Crystal; Theory; Remark; Undoped Seebeck coefficient (300 K) [μV/K]; Undoped Seebeck coefficient (600 K) [μV/K]; Undoped Seebeck coefficient (900 K) [μV/K]
L12 TaIr₃; r2SCAN with spin–orbit coupling; The undoped crystal's own electrons and holes change the coefficient by 10 μV/K or more up to 10²¹ per cm³ at 300 K, up to 10²¹ at 600 K and up to 10²¹ at 900 K, and the second set's often at heavier doping and lower temperature too. Those values, of which some even have their sign reversed, hang on the overlap, and on giving electrons and holes the same relaxation time; -1; -2; -2